{"formula": "TmAlGe", "sg": "Cmcm", "xc": "DFT-r2SCAN", "shortest Al–Ge distance [Å]": 2.69, "shortest Tm–Ge distance [Å]": 2.89}
{"formula": "sodium lithium carbonate", "sg": "P-6", "xc": "DFT-r2SCAN", "shortest C–O distance [Å]": 1.28, "shortest Li–O distance [Å]": 1.86, "shortest Na–O distance [Å]": 2.33}
{"formula": "Ni2ScSiH", "sg": "Cmcm", "xc": "DFT-r2SCAN", "shortest Ni–H distance [Å]": 1.61, "shortest Ni–Si distance [Å]": 2.28, "shortest Sc–H distance [Å]": 2.50}
{"formula": "In4FeCa", "sg": "Pmma", "xc": "DFT-r2SCAN", "shortest Fe–In distance [Å]": 2.62, "shortest Ca–Fe distance [Å]": 3.16}
{"formula": "TiNb12In3", "sg": "Pmmm", "xc": "DFT-r2SCAN", "smallest niobium–niobium separation d_min [Å]": 2.54, "shortest Ti–Nb distance [Å]": 2.90, "shortest Nb–In distance [Å]": 2.95}
{"formula": "ZnMgCa", "sg": "P2_1/c", "xc": "DFT-r2SCAN", "smallest zinc–zinc separation d_min [Å]": 2.57, "shortest Mg–Zn distance [Å]": 2.81, "shortest Ca–Zn distance [Å]": 3.11}
{"formula": "AuAg2Ba2", "sg": "C2/m", "xc": "DFT-r2SCAN", "smallest silver–silver separation d_min [Å]": 2.75, "shortest Ag–Au distance [Å]": 2.81, "shortest Ba–Au distance [Å]": 3.39, "shortest Ba–Ag distance [Å]": 3.42}
{"formula": "Y3Co7B2", "sg": "R-3m", "xc": "DFT-r2SCAN", "shortest Co–B distance [Å]": 2.04, "smallest cobalt–cobalt separation d_min [Å]": 2.50, "shortest Y–Co distance [Å]": 2.93}